First-principles data

- nitrogen substituting for oxygen together with added hydrogen near the amorphous Al<sub>2</sub>O<sub>3</sub>/amorphous In<sub>3</sub>GaZn<sub>2</sub>O<sub>8</sub> interface, within non-crystalline In<sub>3</sub>GaZn<sub>2</sub>O<sub>8</sub>, 6.9 Å from interface no. 1: hybrid DFT (HSE06) (remark: one site in one model; a metastable level; the glass itself may hold the carrier; this method missed its lab check) ε(+1/0) − E<sub>VBM</sub>, a-In<sub>3</sub>GaZn<sub>2</sub>O<sub>8</sub> 0.84 eV